Simulation summary

At the B3LYP-D4/C-PCM with 12 explicit outer waters level, SiF$_{2}$(OH)$_{3}$⁻ (aq) (five-coordinate TBP, S = 0) shows an average first-shell Si–F distance of 1.737 angstrom, an average Si–OH bond length of 1.674 angstrom, a number of H-bonds donated by the solute to the outer waters of 3 and a number of hydrogen bonds accepted from outer-sphere water molecules of 6.